Computed values

Task: estimate the PBEsol result for NiAg in #123.
Answer: crystallographic density Dx 10.29 g/cm3, mean nearest-neighbour distance 2.657 Å, mean bond length at the Ni site for 12-fold coordination 2.669 Å and mean bond length at the Ag site for 12-fold coordination 2.669 Å

Q: What does r²SCAN give for Hf4Zr2C5N in #8?
A: The crystallographic density Dx is 10.74 g/cm3, the mean nearest-neighbour distance is 2.300 Å, the a-axis length is 10.88 Å, the unit-cell parameter b is 3.283 Å, the length of lattice vector c is 9.289 Å and the conventional unit-cell parameter β is 115.2 deg.

Task: estimate the PBEsol result for Pb2GeSi3C6 in #157.
Answer: crystallographic density Dx 6.897 g/cm3, mean nearest-neighbour distance 1.954 Å, a-axis length 5.718 Å, length of lattice vector c 5.471 Å, mean bond length at the Ge site for 4-fold coordination 1.949 Å and mean bond length at the Pb site for 4-fold coordination 2.202 Å

Task: estimate the PBE result for Mn3TiNb2P6 in #162.
Answer: crystallographic density Dx 5.604 g/cm3, mean nearest-neighbour distance 2.390 Å, a-axis length 5.778 Å, length of lattice vector c 5.989 Å, mean bond length at the Ti site for 6-fold coordination 2.520 Å and mean bond length at the Nb site for 6-fold coordination 2.539 Å

Task: estimate the PBE+D3(BJ) result for ZrBr4 in #13.
Answer: crystallographic density Dx 4.237 g/cm3, mean nearest-neighbour distance 2.551 Å, a-axis length 6.673 Å, unit-cell parameter b 7.795 Å, length of lattice vector c 6.528 Å and conventional unit-cell parameter β 108.5 deg
Experiment gives ZrBr4 (Pa-3) a density of 3.98 g/cm³.

Q: What does PBE give for Sc2GeSiO7 in #8?
A: The crystallographic density Dx is 3.716 g/cm3, the mean nearest-neighbour distance is 1.764 Å, the a-axis length is 6.563 Å, the unit-cell parameter b is 8.690 Å, the length of lattice vector c is 4.862 Å and the conventional unit-cell parameter β is 102.8 deg.

Q: What does PBEsol give for MgIn3Pt4Zn4 in #25?
A: The crystallographic density Dx is 11.85 g/cm3, the mean nearest-neighbour distance is 2.678 Å, the a-axis length is 5.027 Å, the unit-cell parameter b is 5.454 Å, the length of lattice vector c is 7.209 Å and the mean bond length at the Mg site for 16-fold coordination is 3.063 Å.

Q: What does r²SCAN give for SnGeSb4Te8 in #10?
A: The crystallographic density Dx is 6.557 g/cm3, the mean nearest-neighbour distance is 2.949 Å, the length of lattice vector c is 13.41 Å, the conventional unit-cell parameter β is 101.3 deg, the mean bond length at the Ge site for 6-fold coordination is 2.990 Å and the mean bond length at the Sn site for 6-fold coordination is 3.064 Å.

Task: estimate the PBEsol result for AgNaTiO3 in #15.
Answer: crystallographic density Dx 4.761 g/cm3, mean nearest-neighbour distance 2.031 Å, a-axis length 5.577 Å, unit-cell parameter b 11.14 Å, length of lattice vector c 5.179 Å and conventional unit-cell parameter β 100.5 deg

Q: What does PBE give for NaAg3Ta2Sb2O12 in #146?
A: The crystallographic density Dx is 7.745 g/cm3, the mean nearest-neighbour distance is 2.084 Å, the a-axis length is 5.552 Å, the length of lattice vector c is 27.57 Å, the mean bond length at the Ag site for 3-fold coordination is 2.405 Å and the mean bond length at the Na site for 3-fold coordination is 2.407 Å.

Task: estimate the PBE result for Sr4H4Br3Cl in #107.
Answer: crystallographic density Dx 4.002 g/cm3, mean nearest-neighbour distance 2.736 Å, a-axis length 5.948 Å, length of lattice vector c 14.77 Å, mean bond length at the Br site for 9-fold coordination 3.287 Å and mean bond length at the Cl site for 9-fold coordination 3.226 Å

Q: What does PBE give for Al2TaNbO8 in #8?
A: The crystallographic density Dx is 5.139 g/cm3, the mean nearest-neighbour distance is 1.848 Å, the a-axis length is 16.18 Å, the unit-cell parameter b is 3.615 Å, the length of lattice vector c is 5.037 Å and the conventional unit-cell parameter β is 90.04 deg.

Q: What does PBEsol give for Al3GaP3As in #38?
A: The crystallographic density Dx is 3.151 g/cm3, the mean nearest-neighbour distance is 2.375 Å, the a-axis length is 3.902 Å, the unit-cell parameter b is 7.802 Å, the length of lattice vector c is 11.03 Å and the mean bond length at the Ga site for 4-fold coordination is 2.391 Å.

Q: What does PBEsol give for Mg3Cd3Zn6Se8S4 in #8?
A: The crystallographic density Dx is 4.586 g/cm3, the mean nearest-neighbour distance is 2.415 Å, the a-axis length is 6.999 Å, the unit-cell parameter b is 12.13 Å, the length of lattice vector c is 13.32 Å and the conventional unit-cell parameter β is 90.03 deg.

Q: What does PBE give for Bi2VSbO8 in P-1?
A: The crystallographic density Dx is 7.513 g/cm3, the mean nearest-neighbour distance is 1.971 Å, the a-axis length is 4.892 Å, the unit-cell parameter b is 5.575 Å, the length of lattice vector c is 6.396 Å and the mean bond length at the Sb site for 6-fold coordination is 2.010 Å.

Task: estimate the PBE result for Si5GeN8 in #166.
Answer: crystallographic density Dx 4.418 g/cm3, mean nearest-neighbour distance 1.828 Å, a-axis length 5.561 Å, length of lattice vector c 13.69 Å, mean bond length at the Ge site for 4-fold coordination 1.965 Å and mean bond length at the Si site for 4-fold coordination 1.856 Å